Simulation summary

With PBEsol+SOC, we obtain for Zn8S7Se (P-4m2) a calculated largest energy gap near the Fermi level of 1.646 eV and a calculated energy separation between the highest filled and lowest empty states of 1.646 eV.
Calculations on a V_{Sn}^{0} center in Sn3PtS7Te (R3m) (supercell of 24 atoms) with r²SCANh+SOC yield a calculated largest energy gap near the Fermi level of 0.878 eV and a calculated energy separation between the highest filled and lowest empty states of 0.878 eV.
Calculations on a Sr_{Ca} center (site 2 of 2) in two-layer pseudowollastonite (monocalcium silicate) (substitution level 1/6) with HSE06 yield a calculated largest energy gap near the Fermi level of 6.491 eV and a calculated energy separation between the highest filled and lowest empty states of 6.491 eV.
Calculations on a Bi_{Ge} center (next to 3 Ge and 1 Si) in GeSi3 (Pm) (substitution level 1/8) with HSE06 yield a calculated largest energy gap near the Fermi level of 0.279 eV and a calculated energy separation between the highest filled and lowest empty states of 0.000 eV.